HSE06 run on ordered Cd0.375Hg0.125Zn0.5S (R3m) finished: ρ = 4.826 g/cc, average nearest-neighbor distance ⟨dNN⟩ = 2.406 angstrom, lattice parameter along the a axis = 3.990 angstrom, c-axis lattice parameter = 79.06 angstrom, S-site bond length averaged over the 4 nearest neighbours = 2.455 angstrom
r2SCAN run on MgLu2B6 (P6/mmm), P6/mmm order with 33% unlike pairs finished: ρ = 7.599 g/cc, average nearest-neighbor distance ⟨dNN⟩ = 2.087 angstrom, lattice parameter along the a axis = 5.518 angstrom, c-axis lattice parameter = 7.279 angstrom
r2SCAN run on ordered Hf0.25Zr0.75P (P-3m1), P-3m1 ordered phase, 20% dissimilar pairs finished: ρ = 6.465 g/cc, average nearest-neighbor distance ⟨dNN⟩ = 2.609 angstrom, lattice parameter along the a axis = 3.697 angstrom, c-axis lattice parameter = 25.01 angstrom
r2SCAN run on Al2Mo5 (R-3m) finished: ρ = 8.198 g/cc, average nearest-neighbor distance ⟨dNN⟩ = 2.630 angstrom, lattice parameter along the a axis = 4.445 angstrom, c-axis lattice parameter = 18.95 angstrom, Al-site bond length averaged over the 14 nearest neighbours = 2.906 angstrom
r2SCAN run on ordered In0.5Ga2.5PBi2 (P3m1) finished: ρ = 6.544 g/cc, average nearest-neighbor distance ⟨dNN⟩ = 2.588 angstrom, lattice parameter along the a axis = 4.308 angstrom, c-axis lattice parameter = 21.49 angstrom, Bi-site bond length averaged over the 4 nearest neighbours = 2.739 angstrom
r2SCAN run on Nb2MoGe2 (P4/mbm) finished: ρ = 8.743 g/cc, average nearest-neighbor distance ⟨dNN⟩ = 2.596 angstrom, lattice parameter along the a axis = 6.716 angstrom, c-axis lattice parameter = 3.597 angstrom, Nb-site bond length averaged over the 6 nearest neighbours = 2.679 angstrom
r2SCAN run on In3PAs2 (I-4m2) finished: ρ = 5.277 g/cc, average nearest-neighbor distance ⟨dNN⟩ = 2.606 angstrom, lattice parameter along the a axis = 4.272 angstrom, c-axis lattice parameter = 18.11 angstrom, In-site bond length averaged over the 4 nearest neighbours = 2.616 angstrom
r2SCAN run on GaAl2B2Sb5 (R3m) finished: ρ = 5.054 g/cc, average nearest-neighbor distance ⟨dNN⟩ = 2.453 angstrom, lattice parameter along the a axis = 4.106 angstrom, c-axis lattice parameter = 50.92 angstrom, first-shell ⟨d⟩ at the Sb site = 2.521 angstrom